Simulation summary

VASP (PBEsol with hybrid band edges) run on (Al, F)-codoped GeO2 (10^15.3 and 10^17.8 cm⁻³, respectively) grown at 1000 °C with anion share 1 under a hydrogen partial pressure of 10^0 bar and post-annealed at 950 °C (remark: hydrogen from H2 or its compound with the anion, whichever gives it the lower chemical potential) finished: electron chemical potential at 300 K = 3.77 eV, solid solubility as log10(atoms/cm³) = 14.45, μ − μ_sat = 0.399 eV